Computed values

We ran r2SCAN meta-GGA on the Ta-Mo-Ir compound Ta₂MoIr (P4/mmm, No. 123) and found that its mass per unit volume is 16.48 g/cm3, its mean nearest-neighbour distance is 2.766 Å, its unit-cell edge length a is 3.233 Å, its c-axis length is 6.269 Å and its mean distance d_avg of the 8 nearest atoms from the Ir site is 2.783 Å.
When Pb₂SiGe₃ (Cm, No. 8) is calculated with HSE06 hybrid DFT, the density of states N(E) averaged over approximately E_F ± 0.2 eV is 0.038 states/eV per atom.